Computed values

Fr₄CuSb₂Cl₁₂ in C2/m was studied in r2SCAN+rVV10, where its magnetisation equals 0.005 T and its spin polarisation at Fermi level equals 11 %. Within r2SCAN, Co₂Ni₉Zn in P4/mmm is found to have a magnetisation of 0.89 T and a spin polarisation at Fermi level of -59 %. Cs4Pa3Si4O17 in C2/m was studied in r2SCAN, where its magnetisation equals 0.023 T and its spin polarisation at Fermi level equals 100 %. Cu₂NiTe₄ in Imma was studied in r2SCAN, where its magnetisation equals 0.019 T and its spin polarisation at Fermi level equals 9 %.